DFT results

r2SCAN+D4 predicts that orthorhombic ZnCu6Au5 (#71) has a formation energy per atom of -0.06 eV per atom.
hybrid DFT (HSE06) gives rhombohedral Zn2AgMg4Sr (#166) a formation energy per atom of -0.08 eV per atom.
PET-OMAD-S (machine-learned potential) gives cubic IrRuZrSc (#216) a formation energy per atom of -0.83 eV per atom.
hybrid DFT (HSE06) predicts that Ba4Hg2AsP3 (Cm) has a formation energy per atom of -0.97 eV per atom.
DFT (r2SCAN) gives rhombohedral Sb2S2Te (#160) (remark: doubtful: it includes the strain energy of another functional's geometry) a formation energy per atom of -0.20 eV per atom.
DFT (r2SCAN) predicts that Ni2Al (Pnma) has a formation energy per atom of -0.50 eV per atom.
PET-OMat-S (machine-learned potential) gives Ni6AuAg3InSn (P3m1) a formation energy per atom of 0.05 eV per atom.
SevenNet-l3i5 (machine-learned potential) gives tetragonal TiHf4N5 (#87) a formation energy per atom of -1.78 eV per atom.
r2SCAN+SOC predicts that Hf5Zr3N4 (Cm) (remark: doubtful: it includes the strain energy of another functional's geometry) has a formation energy per atom of -1.36 eV per atom.
When LiH3O2 (C2/m) is measured, the formation enthalpy is -788.01 kJ/mol (298.15 K). MACE-MPA-0+D3(BJ) (machine-learned potential) predicts that monoclinic LiH3O2 (#12) has a formation energy per atom of -1.51 eV per atom.
r2SCAN+D3(BJ) predicts that WMo2Se6 (Cm) has a formation energy per atom of -0.71 eV per atom.
SCAN predicts that monoclinic InOsO4 (#14) (remark: doubtful: it includes the strain energy of another functional's geometry) has a formation energy per atom of -1.35 eV per atom.
hybrid DFT (HSE06) gives monoclinic Nb3HfC2N2 (#8) (remark: doubtful: it includes the strain energy of another functional's geometry) a formation energy per atom of -1.02 eV per atom.
DFT-PBEsol gives monoclinic Ni6Si7Ge (#6) a formation energy per atom of -0.44 eV per atom.
hybrid DFT (HSE06) predicts that HgZnSSe (Pm) has a formation energy per atom of -0.57 eV per atom.
MACE-MPA-0 (machine-learned potential) gives cubic Sc6Mg2N (#225) a formation energy per atom of -0.44 eV per atom.
hybrid DFT (HSE06) gives Au8Sb (I4/mmm) (remark: doubtful: it includes the strain energy of another functional's geometry) a formation energy per atom of 0.04 eV per atom.
OFR2 predicts that tetragonal Y2Sb (#129) (remark: doubtful: it includes the strain energy of another functional's geometry) has a formation energy per atom of -0.92 eV per atom.
rVV10 gives Pt8Ag (P-31m) (remark: doubtful: it includes the strain energy of another functional's geometry) a formation energy per atom of 0.06 eV per atom.
rVV10 gives a sheet of Sb2SSe2 (R3m) (1 layer) a formation energy per atom of -0.21 eV per atom.
SOGGA predicts that orthorhombic Al4Np (#74) (remark: not the ground state; doubtful: it includes the strain energy of another functional's geometry) has a formation energy per atom of 0.03 eV per atom.
hybrid DFT (HSE06) predicts that Y5TeSe5 (C2/m) (remark: doubtful: it includes the strain energy of another functional's geometry) has a formation energy per atom of -1.98 eV per atom.
optPBE-vdW predicts that hexagonal Au2ScMg (#194) (remark: doubtful: it includes the strain energy of another functional's geometry) has a formation energy per atom of -0.71 eV per atom.
r2SCAN+D3(BJ) predicts that monoclinic VHf2Te6 (#12) has a formation energy per atom of -0.77 eV per atom.